Computed values

The point defect Y_Zr in C15 ZrCo2 (1 out of 8) was studied in GGA-PBEsol, where its substitution energy equals 0.67 eV.
Within EAM (force field), Ag6Al (I4/mmm) is found to have an elastic constant C44 of 44.14 GPa, a Poisson's ratio (Hill average) of 0.363, a longitudinal speed of sound in a polycrystal of 3.857 km/s, a transverse speed of sound in a polycrystal of 1.790 km/s and an elastic Debye temperature of 233.6 K.
Within SevenNet-0 (machine-learned potential), ZrNbO4 (I41md) is found to have a volume of 12.8 Å³ per atom.
Pd5Au3 (Cmmm) was studied in HSE, where its bulk modulus equals 163 GPa.
The (100) surface of ZrMnPt2 (I4/mmm) (12.0 Å film) was studied in mBEEF, where its density of states within about 0.2 eV of the Fermi level equals 0.612 states/eV per atom, its spin polarisation near the Fermi level equals -22.53 % and its largest spin moment on one atom equals 4.402 μB.
Within LDA, the point defect Cr_Al in AlSb (1 out of 16) (remark: doubtful) is found to have a substitution energy of 2.56 eV.
CaAuZn2Ga (Fmm2) was studied in HSE, where its volume equals 20.1 Å³ per atom.
The (001) surface of TiSe2 (Fd-3m) (10.0-Å-thick slab) was studied in optB88-vdW, where its ionization energy equals 5.75 eV.
Within HSE, Ni2SnS4 (Fd-3m) is found to have a calculated band gap of 0.00 eV.
Within HSE, the (001) surface of In2HfO5 (Cmcm) (10.7-Å-thick slab) is found to have a calculated band gap of 3.57 eV.
Within HSEsol+SOC, the (11-20) surface of SrPtO3 (R-3) (11.1 Å film) (remark: doubtful: it includes the strain energy of another functional's geometry) is found to have a surface energy of 1.25 J/m².
LaTl2BiSe4 (P2/m) was studied in r²SCAN, where its hole mass (harmonic mean over directions) equals 0.390 m_e, its shear modulus (Hill average) equals 20.27 GPa, its Young's modulus (Hill average) equals 51.87 GPa, its Poisson's ratio (Hill average) equals 0.280, its longitudinal speed of sound in a polycrystal equals 3.052 km/s and its transverse speed of sound in a polycrystal equals 1.688 km/s.